First-principles data

ScPt(110) (Pm-3m) on top of molybdenum ditelluride (0001) (P6_3/mmc), fit 2 was studied in r2SCAN+rVV10, where its closest atomic contact across the interface equals 2.92 angstrom and its interface dipole potential step ΔV equals -0.507 eV.
LaGa2(10-12) (P6/mmm) on top of thorium dioxide (110) (Fm-3m), fit 2 was studied in r2SCAN+rVV10, where its closest atomic contact across the interface equals 2.31 angstrom and its interface dipole potential step ΔV equals 1.25 eV.
AlSi3 on an alumina substrate was studied in r²SCAN (remark: a learned potential made the glass; this method failed a lab check: effective work function on HfO₂), where its effective work function equals 3.81 eV.
AlAs/GaAs on In0.25Al0.75As(001) was studied in HSE06 with spin–orbit coupling, where its CBO (GaAs − AlAs) equals -0.227 eV, its VBO (AlAs − GaAs) equals -0.599 eV, its calculated bandgap of AlAs equals 1.82 eV and its calculated bandgap of GaAs equals 0.997 eV. As measured, the interface of GaAs with AlAs has a conduction band offset of 0.29 eV (AlAs's edge is the higher, 300 K) and a valence band offset of 0.44 eV (in size, photoemission).
Within r2SCAN+rVV10 with HSE06 band edges, Fm-3m Rb2S(111) on Fd-3m ZnAl2O4(111) is found to have a VBO (Rb2S − ZnAl2O4) of 0.990 eV and a CBO (Rb2S − ZnAl2O4) of -2.09 eV.
Within r2SCAN+rVV10 with HSE06 band edges, Fd-3m MgAl2O4(100) on Pnma CaSnO3(010), fit 2 is found to have a VBO (MgAl2O4 − CaSnO3) of 0.239 eV and a CBO (MgAl2O4 − CaSnO3) of 3.30 eV.
titanium trialuminide (112) (I4/mmm) on top of Pd4Se(001) (P-42_1c) was studied in r2SCAN+rVV10, where its separation work equals 4.39 J/m², its closest atomic contact across the interface equals 2.40 angstrom and its Φ(TiAl3) − Φ(Pd4Se) equals -0.595 eV.
KAs(001) (P2_12_12_1) with a titanium nitride (100) (Fm-3m) overlayer was studied in r2SCAN+rVV10 with HSE06 band edges (remark: this method failed a lab check: a barrier's change between two metals on one substrate), where its n-type Schottky barrier height equals 0.364 eV and its p-type Schottky barrier height equals 0.982 eV.
Au(001) on CaF2(111) (fluorite structure) was studied in r2SCAN+rVV10 with HSE06 band edges, where its n-type Schottky barrier height equals 4.57 eV.
Within r2SCAN+rVV10 with HSE06 band edges, Ca3BiN(100) (Pm-3m) with an yttrium disilicide (11-20) (P6/mmm) overlayer, fit 3 (remark: this method failed a lab check: a barrier's change between two metals on one substrate) is found to have an n-type Schottky barrier height of 0.627 eV.
P63/mmc V2AlC(0001) on Pbcn BiVO4(001) was studied in r2SCAN+rVV10 with HSE06 band edges (remark: this method failed a lab check: a barrier's change between two metals on one substrate), where its n-type Schottky barrier height equals 0.846 eV and its p-type Schottky barrier height equals 2.70 eV.
In0.9375Al0.0625As0.875Sb0.125/In0.6875Al0.0625Ga0.25As0.75Sb0.25 on In0.8125Ga0.1875As(001) was studied in HSE06 with spin–orbit coupling, where its VBO (In0.9375Al0.0625As0.875Sb0.125 − In0.6875Al0.0625Ga0.25As0.75Sb0.25) equals -0.0524 eV and its calculated bandgap of In0.9375Al0.0625As0.875Sb0.125 equals 0.256 eV.
Within r2SCAN+rVV10, tetrapalladium sulfide (100) (P-42_1c) on top of Rb2PaF7(11-1) (C2/c) (remark: this method failed a lab check: work of separation) is found to have a separation work of 0.308 J/m².
P4/mmm TiAl(101) on Pnma ThS2(001), fit 2 was studied in r2SCAN+rVV10 with HSE06 band edges (remark: this method failed a lab check: a barrier's change between two metals on one substrate), where its n-type Schottky barrier height equals -0.144 eV and its p-type Schottky barrier height equals 1.79 eV.
Si0.7Er0.3O1.85 in contact with gallium nitride was studied in r2SCAN with hybrid band edges (remark: a learned potential made the glass; 4f levels left out), where its VBO (GaN − Si0.7Er0.3O1.85) equals 1.36 eV.
Within r2SCAN+rVV10, In4Sn3O12(001) (P-1) on top of molybdenum ditelluride (0001) (P6_3/mmc), fit 2 is found to have a separation work of 0.501 J/m², a closest atomic contact across the interface of 2.88 angstrom and an interface dipole potential step ΔV of 0.774 eV.
Within r2SCAN+rVV10 with HSE06 band edges, a zinc gallate (111) (Fd-3m)/indium nitride (10-10) (P6_3mc) junction, fit 2 is found to have a VBO (ZnGa2O4 − InN) of -1.97 eV and a CBO (ZnGa2O4 − InN) of 1.77 eV.
Within HSE06 with r2SCAN's spin-orbit shift, CdPSe3 on SnSe2 is found to have a calculated bandgap of SnSe2 of 1.45 eV and a calculated bandgap of CdPSe3 of 2.37 eV.
Within r2SCAN+rVV10, Zr2InN(0001) (P6_3/mmc) on top of NdGa2(10-11) (P6/mmm) is found to have a separation work of 3.11 J/m², a closest atomic contact across the interface of 2.77 angstrom and a Φ(Zr2InN) − Φ(NdGa2) of 0.642 eV.
Within r2SCAN+rVV10 with HSE06 band edges, tin diselenide monolayer in contact with gallium(010) (remark: the sheet didn't stay whole; this method failed a lab check: a barrier's change between two contacts, against spectra) is found to have an n-type Schottky barrier height of 0.324 eV and a p-type Schottky barrier height of 1.11 eV.
F-43m ZnSe(110) on Fm-3m Mg2Ge(111) was studied in r2SCAN+rVV10, where its separation work equals 0.620 J/m², its closest atomic contact across the interface equals 2.52 angstrom and its interface dipole potential step ΔV equals 1.61 eV.
Lu5Ga3 in P6_3/mcm (nonmagnetic calculation) was studied in r²SCAN, where its mean atomic volume equals 23.8 Å^3/atom.
Within r²SCAN, Al3Sn on a hafnium oxide substrate (remark: a learned potential made the glass) is found to have a vacuum WF of the gate electrode with the dielectric removed of 4.18 eV and a work per unit area to separate the interface without relaxation of 1.77 J/m².
Within r2SCAN+rVV10, gallium arsenide (110) (F-43m) on top of calcium zirconate (100) (Pnma) is found to have a separation work of 1.35 J/m², a closest atomic contact across the interface of 1.90 angstrom and an interface dipole potential step ΔV of 1.25 eV.